Calculated properties

DFT-PBEsol run on Al5Sc4Mg in P4/mmm, (110) surface plane, 8.9 Å slab finished: surface energy per unit area = 1.24 J/m²
LAK run on zincblende beryllium oxide, (110) surface plane, 13.4 Å slab finished: ionization potential (IP) = 7.68 eV
SCAN+rVV10 run on rock-salt SnSe in Fm-3m, Mo substituting for Sn, 1 in 16 (remark: doubtful: the moment doesn't fit the electron count, so bands are partly filled on this k-mesh) finished: cell spin magnetic moment = 3.114 μB, largest atomic spin magnetic moment = 2.436 μB
PET-OMat-S (machine-learned potential) run on Ni8BC3 in P422 finished: E_f = 0.28 eV atom⁻¹
DFT (r2SCAN) run on SnSi5 in Cmc21, neutral Sn vacancy, 36-atom cell finished: average outward breathing displacement of the defect's nearest neighbours = -0.271 Å, maximum host-atom displacement = 0.650 Å
hybrid DFT (HSE06) run on Li2PbO3 (lithium metaplumbate) in C2/c, (010) surface plane, 9.3 Å slab finished: mean nearest-neighbor separation = 1.970 Å, z_max − z_min of the slab's atomic positions = 7.771 Å, minimum atomic pair distance r_min = 1.855 Å
MS-PBEl run on AgCaSr in C2/m, (001) surface plane, 7.2 Å slab (remark: doubtful: it includes the strain energy of another functional's geometry) finished: surface energy per unit area = 0.52 J/m²
DFT (r2SCAN) run on Pb2Na3Cl8 in P-1 finished: E_f = -1.54 eV atom⁻¹